Computed values

We ran r²SCAN with HSE06 band edges on a Mg monovacancy (VMg) in MgO (remark: further charges may be stable) and found that its unpaired electrons (charge -1) is 1 and its unpaired electrons (charge -2) is 0.00.
When N substituting for O (N_O) in Ca2V2O7 (space group C2/m, monoclinic) (2c position, (x, y, z) = (0, 0, 0.5)) is calculated with r²SCAN with HSE06 band edges, the unpaired electrons (charge +3) is 0.00, the unpaired electrons (charge +2) is 1, the unpaired electrons (charge +1) is 0.00 and the unpaired electrons (charge -1) is 0.00.
When an O monovacancy (VO) in SrSnO3 (space group Cmcm, orthorhombic) (4c position, (x, y, z) = (0, 0.93, 0.25)) is calculated with r²SCAN with HSE06 band edges, the unpaired electrons (charge +2) is 0.00, the unpaired electrons (charge +1) is 1 and the unpaired electrons (charge 0) is 0.00.
We ran r²SCAN+rVV10 with HSE06 band edges on Mg substituting for Y (MgY) in Ba2YGaTe5 (space group Cmc21, orthorhombic) and found that its unpaired electrons (charge +1) is 0.00, its unpaired electrons (charge 0) is 1 and its unpaired electrons (charge -1) is 0.00.